crystal & system & method & remark & quadrupole coupling C_Q of ²H [MHz] & field-gradient asymmetry η \\
\hline
a-InGaZnO (In:Ga:Zn = 1:1:2) & H atom (neighbours Ga at 1.56 Å (which has 3 O), In at 2.42 Å (5 O); nearest O at 2.43 and 2.55 Å) at interstitial H (charge -1; as H on metal; nearest metals Ga at 1.6 Å, Ga at 2.4 Å, In at 2.4 Å, Zn at 2.5 Å and Zn at 3.2 Å) & LAK on r2SCAN geometries & such values missed their lab check, which had only other elements; a learned potential made the glass; usually not the lowest form at this charge & 0.075 & 0.01 \\